Computed values

crystal & space group & system & method & remark & net spin on all the Cu atoms [electrons] & net spin on all the O atoms [electrons] & net spin on all the S atoms [electrons] & net spin on all the Si atoms [electrons] \\
\hline
alpha-quartz O$_2$Si & P3$_2$21 & substitutional sulfur on the oxygen site adjacent to copper in an interstitial position, charge state 0, total spin 1/2, approximate point group C1 & DD-PBE0 on HSE06 geometries & this charge is never the stable one & 0.30 & 0.23 & 0.23 & 0.24 \\